Simulation summary

RPBE run on Ca2IrAs in Amm2, (001) surface (remark: relaxed again to an a axis 16% longer than its try's) finished: RPBE-calculated carbon adsorption energy ΔE_C* = 1.33 eV
r2SCAN run on Ba₄CaO₄ in I4/m finished: modulus of rigidity = 29 GPa, modulus of elasticity = 70 GPa
r2SCAN run on BiScTe₃ in R3m finished: formation energy = -0.83 eV per atom
r2SCAN+rVV10 run on In₈CAs₇HS₃₁ (1̄11) in P1 finished: E_surf = 0.42 J/m2
HSE06 run on GaCr₂RhO₆ in Pna2₁ finished: largest site-resolved magnetic moment = 2.38 μB, magnetic polarization J = 0.00 T, ferromagnetic stabilization energy relative to the lowest competing magnetic order = -12 meV per magnetic atom
r2SCAN run on Fe₅Ga₃C in P6₃/mcm finished: atomic volume = 11.9 Å³/atom
HSE06, as a correction to r2SCAN+rVV10 run on MgCd3Te4 in Amm2, (100) surface finished: HSE06 ionisation potential (IP) for the lowest-energy facet = 5.88 eV, HSE06 electron affinity = 3.96 eV
RPBE run on CaMg₄Zn (101̄0) in P6̄m2 (remark: on the CaMg side of (10−10), nearest to Mg) finished: RPBE activation energy for N₂ dissociation from the gas phase = 0.19 eV
r2SCAN run on Al₂C in P6₃/mmc finished: magnetization M = 0.00 μB/atom
r2SCAN, against HSE06's band edges run on Bi3Ga5O12 in Ia-3d, interstitial K finished: donor level below the CBM = 0.96 eV, distance of the deepest charge transition level from the closer band edge = 0.96 eV, acceptor level above the VBM = 3.45 eV
HSE06 run on Cm₃NbO₇ in C222₁ finished: calculated bandgap energy = 3.62 eV
HSE06 run on Bi₇Ta₃O₁₈ in C2/m finished: calculated lowest direct bandgap = 3.68 eV
r2SCAN run on Hf₁₃Mo₃N₁₆ in Cmmm, neutral vacancy on the N sublattice (V_N), nitrogen-rich environment finished: energy of formation = 1.27 eV
r2SCAN run on Zn₄BeS₅ in I4̄m2 finished: theoretical density = 3.87 g cm⁻³, decomposition energy ΔEd (compound minus competing phases) = 22 meV/atom, cohesive energy (E_coh) = 3.45 eV per atom
r2SCAN run on Pt₂SnTe₃ in C2/m finished: magnetization M = 0.00 μB/atom
PET-MAD, on structures that it relaxed and DFT didn't run on Be₈Hf₉Te₈ (0001) in P3̄m1 (remark: on (0001), next to Hf) finished: Ea(CH₄(g) dissociative adsorption, MLIP//MLIP) = 0.40 eV, activation energy for CH₄* dissociation (ML potential energies and geometries) = 0.82 eV, ETS for CH₄ dissociation (relaxed and evaluated with an ML potential) = 0.40 eV, co-adsorption energy of neighbouring CH₄ fragments from a machine-learning interatomic potential at its own optimised geometries = -1.05 eV